{"formula": "Na3CaMg5Al3P8", "sg": "P1", "xc": "derived from HSE06, and from the study of doping limits (r2SCAN, against HSE06's band edges)", "span between the two doping limits [eV]": 0.94}
{"formula": "Ti4TaC5", "sg": "I4/m", "xc": "r2SCAN", "bulk modulus [GPa]": 279}